Computed values

Calculations on reconstructed F/NH-containing amorphous Si3N4 with 0.9 nm⁻² of adsorbed HF (surface unit cell of 1.16 nm²) with r²SCAN+rVV10 (remark: a rebuilt layer, which a real surface needn't reach; from a provisional projection; one patch of a glass that a learned potential made) yield a mean ICOHP for F-Si pairs where the added F binds to 1 Si of -8.86 eV and an ICOBI_avg (F–Si) for added F with 1 F–Si bonds of 0.63. With r²SCAN+rVV10, we obtain for OH-capped Si(111) with 7.8 OH per nm² swapped for F (one OH on every top Si before exchange) (surface unit cell of 1.15 nm²) (remark: from a provisional projection) a mean ICOHP for F-Si pairs where the added F binds to 1 Si of -8.14 eV and an ICOBI_avg (F–Si) for added F with 1 F–Si bonds of 0.67.